Simulation summary

Crystal  Symmetry  System  Method  Result
MgPb₄S₂Se₃  R3m  -  r2SCAN+rVV10  cell volume per atom 26.1 Å3/atom
Zn3SSeTe  Imm2  (100) surface, 6.1 Å film  DFT (LDA)  calculated smallest valence-to-conduction band gap at the same k-point 1.469 eV
V5Mn6Ge  Cmmm  -  DFT-PBEsol  bulk modulus B_0 254 GPa
LaInO₃ (lanthanum indate)  P6₃/mmc  Sr(La), sublattice concentration 1/6  DFT-r2SCAN  unit cell dimension a 3.835 Å; c-axis length 12.38 Å; ⟨d⟩ from the doped site to its 6 NNs 2.507 Å; volumetric strain based on volume per atom 0.395 %